heavily doped Si (Fd-3m) with C substituting for 1.85% of the host atoms (9.2×10²⁰ cm⁻³), neutral dopants on a regular lattice, r2SCAN cell of the dopant-free crystal, SOC off | DFT-r2SCAN (remark: the same calculation in HSE06 missed its lab check; other states lie between the host-like edges) | computed change in the gap between the host-like VBM and CBM on doping -0.015 eV
amorphous Al₂O₃ with 7.2 OH/nm², reaction SiH3Me → SiH2Me* + H* (SiH3Me = methylsilane), 1.11 nm² periodic slab model | rev-vdW-DF2//r2SCAN+rVV10 (remark: not checked against measurements; one patch of a glass that a learned potential made; the slab has a lower form) | reaction energy to the adsorbed products, relative to the separated reactants 0.31 eV
clean Si(100) (p(2×2), buckled dimers), one impact of a neutral 35 eV Ar atom, projectile launched perpendicular to the surface, aimed to miss top-layer silicon by 1.79 Å and silicon 1.4 Å deep by 0.84 Å, 0 K substrate, depths taken from the highest host atom, negative above it | r2SCAN molecular dynamics (remark: one trajectory, not a mean) | potential energy change at 31.9 fs 11.69 eV | potential energy change at 33.2 fs 11.65 eV | potential energy change at 81.6 fs 18.26 eV | potential energy change at 210.7 fs 21.27 eV | potential energy change at 303.7 fs 18.96 eV | potential energy change at 387.7 fs 17.96 eV
one Al atom on free-standing monolayer 1H-MoS2 with two S vacancies, one in each face and as close as they can be, where it lands, in a periodic sheet of 79 atoms | HSE06+rVV10 on r2SCAN+rVV10 geometries | E_HOMO vs. vacuum level on the side with the atom -6.00 eV | lowest unoccupied eigenvalue aligned to the electrostatic vacuum potential on the atom's side -4.67 eV